{"compound": "Ti3Te", "space_group": "Pm-3n", "method": "SCAN+rVV10", "density of electronic states g(E) within roughly 0.2 eV on either side of the Fermi level [states/eV per atom]": 1.419}